Calculated properties

Q: What does DD-PBE0 on HSE06 geometries give for a silicon–germanium defect pair (Siᵢ–Ge(Si)) in diamond cubic silicon in Fd3̄m, no. 227 (charge +1, spin 1/2, about Cs symmetry, nucleus: Si with 4 Si at 2.35 to 2.37 Å, 4.48 Å from the atom with the most spin, mean of 2 alike) (remark: this charge is never the stable one; the isotropic part lacks core polarization)?
A: The isotropic ²⁹Si hyperfine coupling a is -60.5 MHz and the axial ²⁹Si hyperfine coupling b (A∥ = a + 2b) is -2.13 MHz.